compound & system & method & remark & reaction energy between isolated reactants and isolated products [eV] \\
\hline
amorphous HfO₂ with 6.7×10¹⁴ OH/cm² & reaction [C6H6N]* + GaCl3 → Cl* + [C6H6N]GaCl2 at a full inhibitor layer of aniline (bound by aniline + OH* → C6H6N* + H2O; 4.2 per nm²), 1.19 nm² cell & optB88-vdW//r²SCAN+rVV10 & not checked against measurements; one patch of a glass that a learned potential made & -0.03 \\